Calculated properties

formula, space group, case, theory, remark, result
monoclinic HfO2, P21/c, "interstitial F next to interstitial H, charge 0, C1 symmetry, local vibrational mode: the 2nd highest of 2, a bend or wag of H across its bond to O", DFT-r2SCAN, -, KE(defect H)/KE(mode) 0.83; normalized kinetic energy distribution (KED) weight in the mode for a neighboring O atom 0.97 Å away from the defect's H 0.10
HfSiO₄ (hafnium(IV) silicate), "I4₁/amd, no. 141", "antisite silicon on the hafnium sublattice (Si_Hf), charge 0, Cs symmetry, local vibrational mode: the 4th highest of 4, mostly of atoms other than the defect's Si, in a phonon gap", DFT-r2SCAN, the structure may be metastable in r2SCAN; may lie within the host's longitudinal optical band, fraction of the mode's kinetic energy on a nearby Si atom 0.02
diamond (carbon), -, "substitutional arsenic neighboring substitutional nitrogen (As_C–N_C), charge 0, Cs symmetry, local vibrational mode: the only one found about its light atoms", DFT-r2SCAN, further local modes may be missing, KE(defect N)/KE(mode) 0.50; fractional contribution to the mode kinetic energy from a C neighbour 1.37 Å away from the N of the defect 0.24; fractional contribution to the mode kinetic energy from a C neighbour 1.38 Å away from the N of the defect 0.21; angular deviation from ⟨110⟩ of the motion of the nitrogen atom in the defect 2 degrees
2H-moly disulfide, -, "molybdenum-site niobium neighboring interstitial hydrogen (Nb_Mo–Hᵢ), 2H polytype, at the measured lattice, charge 0, Cs symmetry, local vibrational mode: the 2nd highest of 3, a bend or wag of H across its bond to S", DFT-r2SCAN, the structure may be metastable in r2SCAN, KE(defect H)/KE(mode) 0.77; normalized kinetic energy distribution (KED) weight in the mode for a neighboring S atom 1.36 Å away from the defect's H 0.19; angle between the c axis and the displacement of the defect H atom 80 degrees
Si (elemental silicon), -, "substitutional selenium neighboring interstitial hydrogen (Se_Si–Hᵢ), charge 0, C3v symmetry, local vibrational mode: the highest of 2, mainly a stretch of Si-H", DFT-r2SCAN, -, KE(defect H)/KE(mode) 0.97; fractional contribution to the mode kinetic energy from a Si neighbour 1.52 Å away from the H of the defect 0.03; angular deviation from ⟨111⟩ of the motion of the hydrogen atom in the defect 0 degrees
4H-carborundum, "P6₃mc, no. 186", "silicon-site phosphorus neighboring a native carbon interstitial (P_Si–Cᵢ), 4H polytype, charge +1, Cs symmetry, local vibrational mode: the 3rd highest of 4, an asymmetric Si-C-Si stretch", DFT-r2SCAN, the ground state's spin is unsure; may lie within the host's longitudinal optical band, KE(defect C)/KE(mode) 0.75; mode KE fraction on one Si at 1.79 Å from defect C (higher of 2 values) 0.10; kinetic energy fraction of the mode localized on the smaller contributor of the 2 Si neighbors at 1.79 Å from the defect C 0.09; angle between the c axis and the displacement of the defect C atom 90 degrees
GaN (gallium mononitride), -, "gallium-site boron neighboring nitrogen-site fluorine (B_Ga–F_N), charge +2, Cs symmetry, local vibrational mode: the 3rd highest of 9, mostly of atoms other than the defect's B and F", DFT-r2SCAN, -, fraction of the mode's kinetic energy on an N atom 1.53 Å from the defect's B (larger fraction of 2 such atoms) 0.34; kinetic energy distribution (KED) fraction for the more weakly contributing of 2 N atoms located 1.53 Å from the defect B 0.30; normalized kinetic energy distribution (KED) weight in the mode for a neighboring N atom 1.52 Å away from the defect's B 0.30
α-quartz silicon(IV) oxide, -, "oxygen-site carbon neighboring interstitial potassium (C_O–Kᵢ), charge +1, C1 symmetry, local vibrational mode: the only one, an asymmetric Si-C-Si stretch, in a phonon gap", DFT-r2SCAN, -, KE(defect C)/KE(mode) 0.59; fractional contribution to the mode kinetic energy from a Si neighbour 1.82 Å away from the C of the defect 0.08; fraction of the mode's kinetic energy on a nearby O atom 0.08; fractional contribution to the mode kinetic energy from a Si neighbour 1.83 Å away from the C of the defect 0.07; angle between the c axis and the displacement of the defect C atom 57 degrees
InGaZnO4, P2/m, "vacancy of In next to interstitial H, Ga and Zn ordered in rows, charge -2, Cs symmetry, local vibrational mode: the highest of 3, mainly a stretch of O-H", DFT-r2SCAN, -, KE(defect H)/KE(mode) 0.94; normalized kinetic energy distribution (KED) weight in the mode for a neighboring O atom 0.98 Å away from the defect's H 0.06
sapphire (aluminum(III) oxide), -, "aluminum-site carbon (C_Al), charge 0, C3 symmetry, local vibrational mode: the only one, 2-fold degenerate", DFT-r2SCAN, -, KE(defect C)/KE(mode) 0.70; highest single-atom kinetic energy fraction of the mode among 3 O neighbors at 1.41 Å from the defect C atom 0.07; fraction of the mode's kinetic energy on an O atom 1.41 Å from the defect's C (2nd largest fraction among 3 such atoms) 0.07; fractional contribution to the mode's kinetic energy from the 3rd largest contributor of 3 oxygen atoms 1.41 Å from the defect's carbon 0.07
β-trisilicon tetranitride, -, "silicon-site magnesium neighboring a nitrogen monovacancy (Mg_Si–V_N), charge +1, Cs symmetry, local vibrational mode: the 2nd highest of 2, mostly of atoms other than the defect's Mg", DFT-r2SCAN, may lie within the host's longitudinal optical band, fraction of the mode's kinetic energy on an N atom 1.91 Å from the defect's Mg (larger fraction of 2 such atoms) 0.35; kinetic energy distribution (KED) fraction for the more weakly contributing of 2 N atoms located 1.91 Å from the defect Mg 0.32; normalized kinetic energy distribution (KED) weight in the mode for a neighboring N atom 1.92 Å away from the defect's Mg 0.03
ZnO (zinc monoxide), -, "zinc-site magnesium neighboring interstitial hydrogen (Mg_Zn–Hᵢ), charge +1, Cs symmetry, local vibrational mode: the 6th highest of 7 found about its light atoms, in a phonon gap", DFT-r2SCAN, -, KE(defect Mg)/KE(mode) 0.36; fraction of the mode's kinetic energy on an O atom 1.94 Å from the defect's Mg (larger fraction of 2 such atoms) 0.09; kinetic energy distribution (KED) fraction for the more weakly contributing of 2 O atoms located 1.94 Å from the defect Mg 0.09; fractional contribution of a nearby zinc atom to the kinetic energy of the mode (greater of 2 such contributions) 0.08; fraction of the mode's kinetic energy on a nearby Zn atom (smaller contribution of 2 such atoms) 0.08; angle between the c axis and the displacement of the defect Mg atom 89 degrees
AlN (aluminium nitride), -, "aluminum-site scandium neighboring interstitial hydrogen (Sc_Al–Hᵢ), charge +1, Cs symmetry, local vibrational mode: the highest of 3, mainly a stretch of N-H", DFT-r2SCAN, -, KE(defect H)/KE(mode) 0.94; normalized kinetic energy distribution (KED) weight in the mode for a neighboring N atom 1.03 Å away from the defect's H 0.06; angle between the c axis and the displacement of the defect H atom 72 degrees
cubic diindium trioxide, -, "oxygen-site carbon neighboring interstitial hydrogen (C_O–Hᵢ), charge -1, C1 symmetry, local vibrational mode: the 4th highest of 4, a bend or wag of H across its bond to C", DFT-r2SCAN, -, KE(defect H)/KE(mode) 0.77; KE(defect C)/KE(mode) 0.10; angular deviation from ⟨110⟩ of the motion of the hydrogen atom in the defect 7 degrees
β-gallium sesquioxide, -, "gallium-site silicon (Si_Ga), charge +1, at a 4-fold site of Ga, Cs symmetry, local vibrational mode: the 2nd highest of 4", DFT-r2SCAN, -, KE(defect Si)/KE(mode) 0.40; fraction of the mode's kinetic energy on an O atom 1.65 Å from the defect's Si (larger fraction of 2 such atoms) 0.28; kinetic energy distribution (KED) fraction for the more weakly contributing of 2 O atoms located 1.65 Å from the defect Si 0.25
ordered Hf₀.₅Zr₀.₅O₂, "Pc, no. 7", "oxygen-site nitrogen neighboring hafnium-site tantalum (N_O–Ta_Hf), polar orthorhombic phase, Hf and Zr in alternate (001) planes, charge 0, at a 4-fold site of O, C1 symmetry, local vibrational mode: the only one", DFT-r2SCAN, may lie within the host's longitudinal optical band, KE(defect N)/KE(mode) 0.50; normalized kinetic energy distribution (KED) weight in the mode for a neighboring O atom 2.50 Å away from the defect's N 0.18; fraction of the mode's kinetic energy on a nearby O atom 0.08; normalized kinetic energy distribution (KED) weight in the mode for a neighboring O atom 2.51 Å away from the defect's N 0.03; normalized kinetic energy distribution (KED) weight in the mode for a neighboring O atom 2.62 Å away from the defect's N 0.02
monoclinic ZrO2, P21/c, "N on O's site next to N on O's site, charge +4, at a 3-fold site of O, C1 symmetry, local vibrational mode: the only one, mainly a stretch of N-N", DFT-r2SCAN, -, KE(N)/KE(mode) for one of the defect's two N atoms 0.50; modal KE fraction on the other defect N 0.50